1. HfO2(001) (monoclinic, fluorinated, bridging F: 7.6 nm⁻²), O atom (bonded to Ru; one of 3 alike) of intact adsorbed RuO4, coverage 0.95 per nm²: r2SCAN+rVV10 (remark: one of several forms of this termination; the surface is metastable, as it has a lower form) internuclear distance of the oxygen-ruthenium bond 1.68 Å, Δz above the uppermost heavy atom of the adsorbate-free surface 3.7 Å
2. germanium (100) surface in the 2×1 reconstruction with one hydrogen atom bonded to each dimer atom, O atom (in HO3Ru; bonded to Ru, and to Ge of the surface) of reacted RuO4 (split into GeHO3Ru (with GeH from the slab, on Ge) and O (on Ge)), coverage 0.78 per nm²: r2SCAN+rVV10 (remark: other products may be lower) internuclear distance of the oxygen-ruthenium bond 1.91 Å, adsorbate–substrate bond distance d(O–Ge) 1.85 Å, Δz above the uppermost heavy atom of the adsorbate-free surface 1.6 Å